DFT results

Sc-Pd-Ag compound Sc₂PdAg (P4/mmm) by vdW-DF3-opt2 (remark: doubtful: it includes the strain energy of another functional's geometry) => energy of formation -0.62 eV/atom
Hf-Zr-Cu compound Hf₂ZrCu₅ (I4/mmm) by SOGGA (remark: doubtful: it includes the strain energy of another functional's geometry) => energy of formation -0.12 eV/atom
CaAg2GaS4 (I-42m) by MACE-MPA-0 (machine-learned potential) => energy of formation -0.75 eV/atom
Sr₆S₅Se (C2/m) by BEEF-vdW (remark: doubtful: it includes the strain energy of another functional's geometry) => energy of formation -2.26 eV/atom
Fe-Pt compound FePt₄ (I4/m) by r2SCAN+rVV10 => energy of formation -0.18 eV/atom
Zn-Al compound Zn₂Al₇ (P-31m) by MACE-MPA-0 (machine-learned potential) => energy of formation 0.02 eV/atom
Ta-V-Fe compound TaV₂Fe₃ (P4/mmm) by DFT-r2SCAN => energy of formation 0.06 eV/atom
In₄AlP₂Sb₃ (Cm) by DFT-r2SCAN => energy of formation -0.28 eV/atom
BaIn₂O₄ (barium indium oxide) (Fd-3m) by PBEsol+D3 (remark: doubtful: it includes the strain energy of another functional's geometry) => energy of formation -2.14 eV/atom
Mg₂HgS₃ (magnesium mercury sulfide) (Fdd2) by MACE-MPA-0 (machine-learned potential) => energy of formation -0.99 eV/atom
Si4Sn3Ge (P-43m) by PET-OMat-S (machine-learned potential) => energy of formation 0.14 eV/atom
GaAl2N2P (P3m1) by DFT-HSE06 => energy of formation -0.72 eV/atom
Ti-Nb-Mo compound TiNb₂Mo₆ (P-1) by DFT-HSE06 (remark: doubtful: it includes the strain energy of another functional's geometry) => energy of formation -0.09 eV/atom
In₂SeS (Imm2) by r2SCAN+rVV10 (remark: doubtful: it includes the strain energy of another functional's geometry) => energy of formation -0.69 eV/atom
Ni₃PtSi₄Ge₄ (I4/mmm) by DFT-PBEsol => energy of formation -0.36 eV/atom
Fe-Ga compound Fe₇Ga₃ (C2/m) by DFT-HSE06 (remark: doubtful: it includes the strain energy of another functional's geometry) => energy of formation -0.10 eV/atom
AlB₂PAs₂ (Imm2) by WC (remark: doubtful: it includes the strain energy of another functional's geometry) => energy of formation -0.13 eV/atom
Ta2Co3Ni3Al4 (I4/mmm) by TM (remark: doubtful: it includes the strain energy of another functional's geometry) => energy of formation -0.47 eV/atom
TaSiP (P4/nmm) by DFT (LDA) (remark: doubtful: it includes the strain energy of another functional's geometry) => energy of formation -0.71 eV/atom
SnGeTe₃ (P-31m) by DFT (LDA) (remark: doubtful: it includes the strain energy of another functional's geometry) => energy of formation -0.10 eV/atom
Hf₃Ti₂S₂Se₈ (C2/m) by r2SCAN+D3(BJ) => energy of formation -1.50 eV/atom
Ba₆ZnIn₃Ge₄ (barium zinc indium germanide) (C2) by DFT-PBEsol => energy of formation -0.53 eV/atom
Ti6V2CN3 (Cm) by DFT (LDA) (remark: doubtful: it includes the strain energy of another functional's geometry) => energy of formation -1.28 eV/atom
Ta-Mo compound Ta₂Mo (C2/m) by N12 (remark: doubtful: it includes the strain energy of another functional's geometry) => energy of formation -0.12 eV/atom